HSE06 hybrid DFT run on LaCu2GaSn in P4/nmm, neutral Ga-on-Sn antisite, 30-atom cell finished: density of electronic states g(E) within roughly 0.4 eV on either side of the Fermi level = 0.374 states/eV per atom
DFT (PBEsol) run on LaCoBC(001) slab in P4/nmm, #129, 7.7 Å slab finished: magnetic moment per atom = 0.0 Bohr magnetons per atom
r2SCAN meta-GGA run on Lu4Hf3O12 in P-1, (100) surface, 12.0 Å film finished: VBM depth below vacuum = 5.8 eV
TASK run on CdSn₃Te₄ in P4/mmm, #123 finished: density of electronic states g(E) within roughly 0.2 eV on either side of the Fermi level = 0.087 states/eV per atom
r2SCAN meta-GGA run on MgSc₄Ag₂Zn in R3̄m, #166, Pb_{Mg}, site fraction 1/4 finished: cell length a = 4.872 Å, unit-cell parameter c = 23.82 Å, mean dopant–neighbour distance over the 14 closest atoms = 3.240 Å, relative change in volume per atom = 0.458 %
r2SCAN meta-GGA run on In8P7Sb in R3m, neutral Sb-on-In antisite (site 7 of 8), 48-atom cell, from the pure elements finished: formation energy = 1.7 eV
DFT (PBEsol) run on SrGe, slab cut parallel to the (001) plane, thickness ≈ 10 Å, Y substituted for the outermost Sr finished: theoretical Eg = 0.0 eV
LAK run on ScSb₃Se₄Te₂, Cd_{Sb} (site 3 of 3) in a sheet, site fraction 1/6 (remark: doubtful) finished: workfunction = 6.0 eV
optPBE-vdW run on Nb6Mo5Al in Immm, (001) surface, 20.3 Å film finished: workfunction = 4.9 eV
optB88-vdW run on MgAgAs-type TiPtGe, Sc_{Ge}, site fraction 1/8 finished: total spin magnetic moment of the cell = 1 Bohr magnetons, maximum site-projected spin moment = 0.282 Bohr magnetons
HSE06 hybrid DFT run on CsAuSe₃(110) slab in C2/c, #15, 11.0 Å slab finished: theoretical minimum direct band gap = 2.334 eV
DFT (PBEsol) run on Ti₂MnIr₂NiAl₂ in P4̄m2, #115, Pt_{Ni}, site fraction 1/4 finished: density of electronic states g(E) within roughly 0.4 eV on either side of the Fermi level = 0.430 states/eV per atom